Simulation summary

| compound | symmetry | system | functional | remark | result |
|---|---|---|---|---|---|
| PbGe2Br6 | C2/m | sheet, 3 ML | HISS | - | calculated band gap Eg 3.40 eV |
| Cs2AgCl7 | I4/mmm | - | DFT-r2SCAN | - | mean atomic volume 31.2 Å^3/atom |
| CaZnF5 | C2/c | aluminum dopant on a zinc site (Al_Zn), 1 out of 4 | DFT-r2SCAN | - | substitutional energy -8.24 eV |
| Hf5ZrN6 | R32 | neutral nitrogen self-interstitial (N_i), 48-atom simulation cell, with respect to the elemental phases | MACE-MPA-0 (machine-learned potential) | - | formation energy 2.97 eV |
| Zr3C | R-3m | (11-20) surface, 9.7 Å film | GAM | - | DOS within ~0.2 eV of EF 1.215 states/eV per atom |
| Ru3Mo3Ni2 | P4mm | - | DFT-r2SCAN | - | cell length a 3.772 Å; c-axis length 7.634 Å; density 10.83 g/cm³; average distance from each atom to its closest neighbor 2.598 Å; mean nearest-neighbour (NN) distance of molybdenum for a coordination number of 12 2.709 Å |
| rock-salt InP | Fm-3m | - | r2SCAN+SOC | doubtful | DOS within ~0.4 eV of EF 0.376 states/eV per atom |
| PuGa3 | P63/mmc | Zn substituting for Ga, 1 in 18 | DFT-HSE06 | not the ground state; doubtful: it includes the strain energy of another functional's geometry | substitutional energy 0.12 eV |
| CoSn2 | I4/mcm | tantalum dopant on a tin site (Ta_Sn), 1 out of 16 | DFT (LDA) | doubtful: it includes the strain energy of another functional's geometry | substitutional energy 0.51 eV |
| In3Se2S2(010) slab | C2/m | slab thickness = 5.8 Å | DFT-r2SCAN | - | surface energy σ 0.49 J m⁻² |
| CaLa5Au6 | C2/m | neutral Ca interstitial, 24-atom cell | DFT-r2SCAN | - | DOS within ~0.4 eV of EF 0.762 states/eV per atom |
| ZrCoZn4 | Pmma | copper dopant on a cobalt site (Cu_Co), x_Cu = 12.5% | r2SCAN+rVV10 | - | DOS within ~0.4 eV of EF 0.465 states/eV per atom |
| BaFe2Se4(101) slab | I4/m | slab thickness = 4.3 Å | DFT-PBEsol | not the ground state; doubtful | work function Φ 4.40 eV |
| Cd2ZnTe3 | P1 | Al substituting for Zn (site 2 of 2), 1 in 4 | MACE-MPA-0 (machine-learned potential) | - | substitutional energy 0.59 eV |
| MnCo4(101) slab | I4/m | slab thickness = 8.7 Å | HISS | - | DOS within ~0.2 eV of EF 0.119 states/eV per atom; spin polarisation in the vicinity of the Fermi level 88.81 %; largest single-site spin moment (m_max) 4.060 Bohr magnetons |
| PdSeI2 | P-1 | - | DFT (LDA) | doubtful: the gap is so narrow that the bands may be crossed or inverted | calculated band gap Eg 0.04 eV |